Calculated properties

DFT-PBEsol gives LiAlSnS4 [I-4] a calculated Eg^dir of 2.543 eV.

HSE06+D3 predicts that InSiS3 [P-31m] (+1% biaxial strain in the (0001) plane) has a calculated Eg^dir of 2.930 eV, an E_strained − E_unstrained of 2.093 meV per atom and a mean in-plane stress σ∥ (positive = tensile) of 1.563 GPa.